When monoclinic barium platinum oxide Ba2Pt3O8 in No. 12 (compare: mixture) is calculated with RPBE against the same mixture, the energy in RPBE above the mixture of its competing phases is 4 meV per atom.
We ran r²SCAN on hexagonal intermetallic Au5In in No. 182 and found that its net moment is 0.0 μB/atom.
We ran r²SCAN on orthorhombic potassium magnesium aluminum phosphide KMgAl2P3 in No. 40 and found that its volume is 23 Å³/atom.
When rhombohedral barium hypomanganate (Ba3Mn2O8) in No. 166 is calculated with r2SCAN+U, the energy of formation is -2.5 eV/atom.
We ran HSE06 on orthorhombic barium silver copper telluride BaAgCuTe2 in No. 62 and found that its theoretical least direct gap is 1.60 eV.
We ran r2SCAN+rVV10 on trigonal Mg3Na2C9Cl8 in No. 164 and found that its bulk modulus is 57 GPa.
When trigonal rubidium lutetium tungsten oxide RbLuW2O8 in No. 164 is calculated with HSE06, the energy of formation is -2.6 eV/atom.
When rhombohedral copper chromium disulfide (CuCrS2) in No. 166 is calculated with r²SCAN, the net moment is 0.0 μB/atom.
When trigonal AsSeBr in No. 156 is calculated with r2SCAN+rVV10, the net moment is 0.0 μB/atom.
When orthorhombic barium thorium titanium oxide BaThTi2O6 in No. 26 (double counting: following, kelvin: 600) is calculated with PBEsol+DMFT at 600 K, paramagnetic, the paramagnet's gap by DMFT is 0.0 eV, the paramagnet's largest lasting local moment along one axis by DMFT is 0.9 μB and the largest instantaneous local moment along one axis by DMFT is 1.32 μB.
When tetragonal Zn2LiBO4 in No. 121 is calculated with HSE06, the theoretical least direct gap is 4.93 eV.
We ran PBEsol, fully quasi-harmonic on LiRhGe in P4/nmm and found that its mean linear thermal expansion at 300 K in the full quasi-harmonic approximation by PBEsol is 14.4 10⁻⁶/K.
We ran r²SCAN on Li3FeO4 in Cmmm and found that its net moment is 0.0 μB/atom.
When SrEuRu4Ge4 in P4/mmm is calculated with r²SCAN, the energy of formation is -0.6 eV/atom.
We ran HSE06 on rhombohedral La4CsSb3Se2 in No. 160 and found that its energy of formation is -1.7 eV/atom.
When orthorhombic zirconium cobalt trihydride (ZrCoH3) in No. 63 is calculated with PBE, the net moment is 0.0 μB/atom.
We ran r2SCAN0 on tetragonal strontium tetrafluoroberyllate (SrBeF4) in No. 88 and found that its volume is 12 Å³/atom.
When rhombohedral sodium nickel iron fluoride NaNiFeF6 in No. 146 is calculated with r2SCAN+U, the largest atomic moment is 4.07 μB, the magnetisation is 0.31 T and the lead of parallel spins over the best other order is -85 meV per magnetic atom.
When cubic intermetallic Ni2TaGa in No. 225 is calculated with r²SCAN, the density is 11.77 g/cm³, the energy above competing phases is 37 meV/atom, the cohesive energy is 5.39 eV/atom and the states at Fermi level is 0.48 per eV per atom.
When A15 GaMo3 is calculated with PBE, the shear modulus is 118 GPa and the Young's modulus is 302 GPa.
When monoclinic lithium cadmium aluminum telluride Li2CdAl2Te5 in No. 5 is calculated with a learned potential, harmonic, on a structure that the potential relaxed and DFT didn't, the lowest optical phonon at Γ (negative if imaginary) by a learned potential is 48 cm⁻¹, the highest phonon at Γ without the LO shift by a learned potential is 357 cm⁻¹, the lowest phonon among the waves that double the cell (negative if imaginary) by a learned potential is 31 cm⁻¹, the most imaginary phonon (negative, or 0 if there is none) by a learned potential is 0 cm⁻¹, the top of the phonon spectrum by a learned potential is 374 cm⁻¹ and the mean phonon frequency by a learned potential is 182 cm⁻¹.
We ran r2SCAN linear response on cubic strontium iron oxide SrFe2O4 in No. 216 (transition: Curie) and found that its Curie-Weiss temperature by linear response is -1903 K and its magnon bandwidth by linear response is 236 meV.
When monoclinic sodium scandium molybdenum oxide Na3ScMoO5 in No. 12 is calculated with r²SCAN, the theoretical least direct gap is 0.46 eV.
When trigonal ordered W0.5Mo0.5Br3 in No. 162 is calculated with r2SCAN+U+rVV10, the volume is 30 Å³/atom.
When rhombohedral potassium thallium aluminum oxide KTlAl2O4 in No. 148 is calculated with r²SCAN, the theoretical least direct gap is 3.77 eV.
We ran DD-r2SCANH with spin-orbit coupling on SrCuScSe3 in Cmcm and found that its excess of the least direct gap over the band gap by DD-r2SCANH is 0.24 eV.
We ran r²SCAN on monoclinic YbNaSi2O6 in No. 15 and found that its energy of formation is -3.0 eV/atom.
When tetragonal actinium manganese carbide AcMnC in No. 129 is calculated with r²SCAN, the density is 8.18 g/cm³, the energy above competing phases is 86 meV/atom, the cohesive energy is 4.83 eV/atom and the states at Fermi level is 0.29 per eV per atom.
We ran PBEsol+DMFT at 600 K, paramagnetic on rhombohedral calcium manganese oxide CaMnO2 in No. 166 (double counting: following, kelvin: 600) and found that its gap of the paramagnet by DMFT is 4.6 eV, its paramagnet's largest lasting local moment along one axis by DMFT is 4.9 μB and its largest instantaneous local moment along one axis by DMFT is 4.87 μB.
We ran r²SCAN on orthorhombic cadmium germanium nitride (CdGeN2) in No. 33 and found that its density is 6.72 g/cm³, its energy above competing phases is -10 meV/atom and its cohesive energy is 3.72 eV/atom.
We ran HSE06 on tetragonal cesium aluminum fluoride Cs5Al2F11 in No. 99 and found that its theoretical least direct gap is 6.44 eV.
We ran constrained RPA (on PBEsol's bands without spin) on monoclinic copper hydroxide fluoride (Cu(OH)F) in No. 14 and found that its repulsion U in the frontier d bands by constrained RPA is 2.9 eV, its ratio U/W of the frontier d bands by constrained RPA is 2.96 and its ratio of the cost of moving an electron between two ions to its orbitals' spread by hopping is 2.80.